DFT results

## Hf-Rh-Pd-Al compound Hf₃RhPd₂Al₃ (space group P-62m), (10-10) surface, film thickness 12.4 Å
hybrid DFT (HSE06) results
remark: doubtful: it includes the strain energy of another functional's geometry
surface energy: 2.1 J/m²

## (100) PtGeS surface (space group Pca2₁), film thickness 8.8 Å
DFT (PBEsol) results
surface energy: 1.3 J/m²

## silver niobium selenide (AgNbSe₃) (space group Cmcm), (100) surface, film thickness 6.9 Å
GAM results
remark: doubtful: it includes the strain energy of another functional's geometry
surface energy: 0.2 J/m²

## gadolinium palladium antimonide (GdPdSb) (space group P6₃mc), (10-10) surface, film thickness 15.8 Å
BEEF-vdW results
remark: doubtful: it includes the strain energy of another functional's geometry
surface energy: 1.1 J/m²

## CoNiSi (space group Pnma), (001) surface, 3.5 Å film
DFT (r2SCAN) results
remark: doubtful
surface energy: 2.2 J/m²

## Pt-Pd compound Pt₃Pd₇ (space group C2/m), (100) surface, film thickness 6.9 Å
EAM (force field) results
surface energy: 2.3 J/m²

## barium calcium oxide (BaCaO₂) (space group Pnma), (010) surface, film thickness 5.5 Å
hybrid DFT (HSE06) results
surface energy: 0.8 J/m²

## (010) Pb₂CdSeTe₂ surface (space group Imm2), film thickness 6.2 Å
DFT-LDA results
remark: doubtful: it includes the strain energy of another functional's geometry
surface energy: 0.2 J/m²

## SrRh2SiAs (space group I4mm), (100) surface, 6.2 Å film
r²SCAN+D3(BJ) results
surface energy: 1.5 J/m²

## Sr3PdP4 (space group Immm), (100) surface, 11.5 Å film
SevenNet-0 (machine-learned potential) results
surface energy: 0.7 J/m²

## strontium tin telluride (SrSn₂Te₃) (space group P-3m1), (11-20) surface, film thickness 6.8 Å
DFT (r2SCAN) results
surface energy: 0.5 J/m²

## Ti-Ta-Zn compound Ti₂TaZn (space group P4/mmm), (110) surface, film thickness 6.8 Å
DFT (r2SCAN) results
remark: doubtful: the cells may differ in a second way, such as a distortion that only some of them made, so their differences needn't come from the stated change
surface energy: 2.1 J/m²

## niobium tungsten titanium oxide (Nb₂WTiO₈) (space group Cmmm), (100) surface, film thickness 10.2 Å
hybrid DFT (HSE06) results
remark: doubtful: it includes the strain energy of another functional's geometry
surface energy: 1.0 J/m²

## Sr2MgBi2 (space group Cmc21), (100) surface, 7.3 Å film
PET-MAD-S 1.6 (machine-learned potential) results
surface energy: 0.8 J/m²

## cesium palladium telluride (Cs₂PdTe₂) (space group Immm), (100) surface, film thickness 4.1 Å
HISS results
remark: doubtful: it includes the strain energy of another functional's geometry
surface energy: 0.4 J/m²

## MoPt3Cu2 (space group P4/mmm), (110) surface, 11.7 Å film
EAM (force field) results
surface energy: 2.3 J/m²